Calculations on Ta₂TiNb₃Mo₁₀ intermetallic (Amm2, #38) with r2SCAN+SOC (remark: doubtful: it includes the strain energy of another functional's geometry) yield an excess enthalpy over a mechanical mixture of I4/mmm TaNb₂Mo₅ and I4/mmm TaTi₂Mo₅ of -6.029 meV atom⁻¹.